First-principles data

Within PET-OMat-S (machine-learned potential), a neutral Pd vacancy defect (Vac_Pd) (site 1 of 5) in CrGaPd14 (P4/mmm) (32-atom supercell, elemental reference states) is found to have an energy of formation of 1.14 eV.

A (11-20)-oriented surface of Br3LiSn (R3c) (film thickness 10.8 Å) was studied in HSE06, where its calculated smallest valence-to-conduction band gap at the same k-point equals 3.511 eV.